DFT results

Crystal	Symmetry	System	Theory	Remark	Result
(100)-oriented MgNi2Si2 surface	I4/mmm	7.6 Å thick	HSE06	-	computed band gap 0.00 eV
Sc3GaAl2N6	Cm	-	r2SCAN	-	a 5.736 Å; b 3.312 Å; c lattice constant 15.89 Å; theoretical density 3.769 g/cm3; average nearest-neighbour interatomic distance 1.972 Å; average distance between Ga and its 4 nearest neighbours 1.985 Å
FePd6Al	P4/mmm	-	r2SCAN	-	a 5.468 Å; c lattice constant 3.864 Å
HfV2O7	Pa-3	Sc substituting for Hf, 1 in 4	r2SCAN	doubtful	ΔE_sub 3.17 eV
Sr2MgCu3As4	P-4m2	germanium at the arsenic position (site 2 of 3), substitution level 1/16	r²SCAN-L	-	average DOS within approximately ±0.4 eV of the Fermi level 0.186 states/eV per atom
Mg2HgZn5S8	P3m1	neutral Zn vacancy (site 3 of 5), 64-atom cell	LDA	doubtful: the moment doesn't fit the electron count, so bands are partly filled on this k-mesh	computed maximum bandgap in the neighbourhood of the Fermi energy 0.910 eV; computed gap between the highest occupied and lowest unoccupied levels 0.000 eV
BaP2O4H4	P2/c	neutral barium-site vacancy, pure-element reservoirs, 44-atom supercell	MACE-MPA-0+D3(BJ) (machine-learned potential)	-	formation energy 7.84 eV
AgCuHgGeS4	I-4	Pt substituting for Cu, 1 in 4	MACE-MPA-0 (machine-learned potential)	-	ΔE_sub 1.13 eV
(110)-oriented TiPd2Zn3 surface	P4mm	9.0 Å thick	r2SCAN	-	spin polarization around the Fermi energy 12.57 %; largest atomic spin magnetic moment 1.003 μB
BaSr4O5	C2/m	-	r2SCAN	-	average volume per atom 18.0 Å³/atom
(100)-oriented ordered InP0.5As0.5 surface	Pca21	10.9 Å thick	r2SCAN	-	ionisation energy 5.17 eV
ordered In0.6Ga0.4P0.8As0.2	I-4m2	cadmium at the indium position (next to 2 As and 2 P), substitution level 1/9	BEEF-vdW	-	computed maximum bandgap in the neighbourhood of the Fermi energy 0.551 eV; computed gap between the highest occupied and lowest unoccupied levels 0.000 eV
Ga2Al	P4/mmm	(001) surface, 12.2 Å film	PBEsol+SOC	doubtful	average DOS within approximately ±0.2 eV of the Fermi level 0.338 states/eV per atom
SrMg2Pd	Cmcm	lanthanum at the strontium position, substitution level 1/8	PBEsol	-	ΔE_sub -0.18 eV
PdV2Te6	C2/m	sheet, 2 layers	r²SCAN+D3(BJ)	-	E_vac − E_F 5.05 eV
AuCu2Ag4In2	Cm	-	r2SCAN	-	B_0 106 GPa